Calculated properties

DD-r2SCAN predicts that a missing Ga atom paired with Cd at the Ga position in wurtzite gallium nitride (space group P6₃mc, no. 186) (net spin moment: 2 μB for charge +2, 1 μB for charge +1) (remark: the same atoms are lower as another defect) has a configuration coordinate displacement ΔQ for the +2/+1 transition of 2.05 amu^½ Å and a maximum atomic displacement between charge states +2 and +1 of 0.20 Å.

PBEsol (partly with r2SCAN force constants) + T-matrix and Boltzmann transport gives Fe at the Si position in 3C-silicon carbide (q = +2, 2S = 2, no scattering by free electrons or holes) (remark: the same calculation in r2SCAN missed its lab check on dopants that give free carriers; the defect's scattering is probably a little low; leaves out scattering by the defect's spin or reorientation; may not be converged in the phonon mesh; from a small supercell, whose images affect the defect strongly) a n_defect for a 10% reduction in κ_L at 300 K of 6e+18 per cm³ and a n_defect for a 50% reduction in κ_L at 300 K of 1e+20 per cm³.

transition-state theory on CCSD(T)//PBE0-D3(BJ) gives the gas-phase reaction TaMe5 + H2O → TaMe4(OH) + CH4 (remark: not checked against measurements; the barrier from the reactants' complex may be much higher) a log10 of the pseudo-first-order rate constant in s⁻¹ at 100 Pa of co-reactant and 200 °C of 0.3, a log10 of the pseudo-first-order rate constant in s⁻¹ at 100 Pa of co-reactant and 300 °C of 0.6 and a log10 of the pseudo-first-order rate constant in s⁻¹ at 100 Pa of co-reactant and 400 °C of 0.8.

HSE06 gives Tc at the In position in bixbyite indium oxide (space group Ia3̄, no. 206) (charge +3, spin 1/2, on the In site with 6 O at a mean 2.19 Å, about C2 symmetry, nucleus: Tc with 6 O at 1.78 to 2.18 Å, part of the defect and with the most spin) (remark: not checked against measurements) a quadrupole coupling constant C_Q of ⁹⁹Tc of -15.6 MHz and a quadrupolar asymmetry parameter η_Q of 0.13.

harmonic transition-state theory on optB88-vdW//rev-vdW-DF2 gives SiH₃Cl* → SiH₂Cl* + H* on I-precovered, Si-terminated NbSi₂(101̄2) (5.2 I/nm²) (supercell area of 1.53 nm²) (remark: the same calculation in rev-vdW-DF2 missed its lab check on clean surfaces' barriers; the saddle has no imaginary mode on a rigid slab; the layer rearranges into a higher form than its reference, and a lower one may exist; getting through the layer probably has a higher barrier) a log10(k_f/s⁻¹) at 200 °C of 8.8, a log10(k_f/s⁻¹) at 300 °C of 9.2, a log10(k_f/s⁻¹) at 400 °C of 9.5, a log₁₀(k_−1/s⁻¹), reverse step, per site with θ = 1 for each reacting adsorbate, T = 300 °C of 6.2 and a log10 of the reactive uptake coefficient at 300 °C, excluding site blocking by the layer of -1.5.

PBEsol predicts that a single Ti atom adsorbed at an A-type, square-microfaceted step of Au(111) (remark: the adatom is metastable, as it's lower once it enters or rearranges the surface) has an adatom energy at the step bottom relative to the terrace of -1.181 eV.

rev-vdW-DF2 predicts that an ordered monolayer of the alcohol C8H18O (R-OH → RO* + ½ H2, R = octyl) on pristine Pt(111) (packing density 5 molecules/nm², 1 per supercell) (remark: not checked against measurements) has a ΔE_rxn per molecule (vs uncoated surface + gas, negative if favourable) of -0.22 eV, an area-normalised energy of reaction between the uncoated substrate and the vapour (negative when exothermic) of -1.1 eV/nm² and a WF of the uncoated surface of 5.99 eV.

transition-state theory on r2SCAN+rVV10 with rev-vdW-DF2's prefactor gives an isolated Rh adatom on clean β-Mo₂N(001) (remark: this method missed its lab check on barriers; the slab's magnetism may be an artefact) a Γ_hop per path in the easiest direction at 25 °C of 1.6e-05 s⁻¹, a Γ_hop per path in the easiest direction at 100 °C of 0.040 s⁻¹, a Γ_hop per path in the easiest direction at 250 °C of 290 s⁻¹ and a Γ_hop per path in the easiest direction at 400 °C of 40000 s⁻¹.